Calculated properties

Zr2TiSi2 (P4/mbm, no. 127) by PET-OMAD-S (machine-learned potential) → bulk elastic modulus 129 GPa
ZrTi2Ir2RhIn3 (Amm2, no. 38) by PET-MAD-S 1.6 (machine-learned potential) → bulk elastic modulus 142 GPa
LaSn (P21/m, no. 11) by r2SCAN → bulk elastic modulus 59 GPa
Pd7Ag2 (P-31m, no. 162) by PBEsol → bulk elastic modulus 183 GPa
La2RhPt3Si4 (P-4m2, no. 115) by PBEsol → bulk elastic modulus 158 GPa
CuIn2Sn2 (C2/c, no. 15) by PET-OMAD-S (machine-learned potential) → bulk elastic modulus 52 GPa
Na2LaSbTe4 (P2/m, no. 10) by HSE06 → bulk elastic modulus 29 GPa
Zr3Ti2TaN6 (C2/m, no. 12) by PET-OMAD-S (machine-learned potential) → bulk elastic modulus 252 GPa
Ni4CuSe8 (F-43m, no. 216) by PBEsol → bulk elastic modulus 65 GPa
ZrTi2Nb6 (C2/m, no. 12) by PET-MAD-S 1.6 (machine-learned potential) → bulk elastic modulus 114 GPa
Mg2Pt3Si (R-3m, no. 166) by r2SCAN → bulk elastic modulus 166 GPa
ordered Sn3Te1.5Se0.5S2 (P1, no. 1) by PET-OMat-S (machine-learned potential) → bulk elastic modulus 24 GPa
ordered Cs2S0.5Se0.5 (R-3m, no. 166) by r2SCAN → bulk elastic modulus 14 GPa
NaAgIn2Te4 (I-42m) by PBEsol → bulk elastic modulus 34 GPa
ordered Al0.75Ga0.25Te0.25Se0.25S0.5 (Pm, no. 6) by r2SCAN → bulk elastic modulus 40 GPa
LaFeCoB2 (I-4m2, no. 119) by HSE06 → bulk elastic modulus 142 GPa
ordered In0.75Ga0.25Se (Cm, no. 8) by PET-OMAD-S+D3(BJ) (machine-learned potential) → bulk elastic modulus 35 GPa
Sc6Ru5 (Immm) by PBEsol → bulk elastic modulus 127 GPa
K2Na2SeTe (P4mm) by PET-OMat-S (machine-learned potential) → bulk elastic modulus 18 GPa
Rb2SrZn2Se4 (C2/m, no. 12) by MACE-MPA-0 (machine-learned potential) → bulk elastic modulus 21 GPa
ordered MgS0.2Te0.8 (Imm2, no. 44) by PET-MAD-S 1.6 (machine-learned potential) → bulk elastic modulus 38 GPa
AgGaSeS (Pc, no. 7) by SevenNet-0 (machine-learned potential) → bulk elastic modulus 49 GPa
CaNi2SiAs (I4mm, no. 107) by PBEsol → bulk elastic modulus 111 GPa
Ta4Nb2Mo (Cmmm, no. 65) by PBEsol → bulk elastic modulus 204 GPa
KHI2 (I4/mcm, no. 140) by HSE06 → bulk elastic modulus 9 GPa
Tl5BiSe4 (C2/m) by PBEsol → bulk elastic modulus 23 GPa
MgAcReO6 (P312, no. 149) by PBEsol → bulk elastic modulus 115 GPa
BaAu2SnSe4 (I222, no. 23) by PET-OMat-S (machine-learned potential) → bulk elastic modulus 25 GPa
Pt5Pd3 (P4/mmm) by EAM (force field) → bulk elastic modulus 271 GPa
Hf7ZrV6Fe6W4 (R3m) by MACE-MPA-0 (machine-learned potential) → bulk elastic modulus 168 GPa
Fe6Pt3PdNi2 (P4/mmm, no. 123) by PET-OMat-S (machine-learned potential) → bulk elastic modulus 76 GPa
Sc2Co3Al (P63/mmc) by PBEsol → bulk elastic modulus 150 GPa